Calculated properties

Task: estimate the RPBE result for a single W adatom on Ru(0001) with Cr in a quarter of its top layer (remark: not checked against measurements; the added element's arrangement is assumed).
Answer: ΔE_hop, easy direction 0.874 eV

Task: estimate the RPBE result for a single Ga adatom on Ag(111) (remark: the same calculation in r2SCAN+rVV10 missed its lab check on barriers).
Answer: ΔE_hop, easy direction 0.029 eV

Q: What does HSE06//r²SCAN+rVV10 give for a single Ni adatom on bare anatase TiO2(101) (remark: the same calculation in r2SCAN+rVV10 missed its lab check on barriers; the adatom is metastable, as it's lower once it enters or rearranges the surface; it may sink or react before it hops; it lies within the top layers, so is no ordinary adatom; the program warned about an electronic state; assumes that the spin changes freely along the path)?
A: The ΔE_hop, easy direction is 1.097 eV and the activation energy for adatom hopping in the second easiest direction is 1.624 eV.

Task: estimate the RPBE result for a B adatom on Pt(100) (remark: the same calculation in r2SCAN+rVV10 missed its lab check on barriers; the saddle lies beneath the surface).
Answer: ΔE_hop, easy direction 1.205 eV

Q: What does RPBE give for a Mn adatom on Rh(100) (remark: the same calculation in r2SCAN+rVV10 missed its lab check on barriers)?
A: The ΔE_hop, easy direction is 0.592 eV.

Q: What does rev-vdW-DF2 give for a single Fe adatom on uncoated TaC(100) (remark: the same calculation in r2SCAN+rVV10 missed its lab check on barriers)?
A: The ΔE_hop, easy direction is 0.269 eV.

Task: estimate the r²SCAN+rVV10 result for a single Pb adatom on bare AlN(10-10) (remark: this method missed its lab check on barriers; assumes that the spin changes freely along the path).
Answer: ΔE_hop, easy direction 0.240 eV and activation energy for adatom hopping in the second easiest direction 1.120 eV

Q: What does PBEsol give for a single Fe adatom on bare MgO(100) (remark: the same calculation in r2SCAN+rVV10 missed its lab check on barriers)?
A: The ΔE_hop, easy direction is 0.708 eV.

Q: What does HSE06//r²SCAN+rVV10 give for a single Hf adatom on uncoated GaN(10-10) (remark: the same calculation in r2SCAN+rVV10 missed its lab check on barriers; the adatom is metastable, as it's lower once it enters or rearranges the surface; it may sink or react before it hops)?
A: The ΔE_hop, easy direction is 1.408 eV.

Q: What does PBEsol give for an isolated Co adatom on Al(111) whose top layer contains Mo at a fraction of 1/4 (remark: not checked against measurements; the adatom is metastable, as it's lower once it enters or rearranges the surface; the adatom is partly embedded, or the surface buckles under it; functionals disagree on its spin; the added element's arrangement is assumed)?
A: The ΔE_hop, easy direction is 1.322 eV and the exchange diffusion barrier with a surface atom is 0.218 eV.

Q: What does PBEsol give for a single gold adatom on titanium (0001) subjected to 1.5% in-plane biaxial compression (remark: not checked against measurements; the program warned about an electronic state)?
A: The ΔE_hop, easy direction is 0.100 eV.

Task: estimate the RPBE result for a Ni adatom on Ta(100) (remark: the same calculation in r2SCAN+rVV10 missed its lab check on barriers).
Answer: ΔE_hop, easy direction 1.113 eV and exchange diffusion barrier with a surface atom 1.788 eV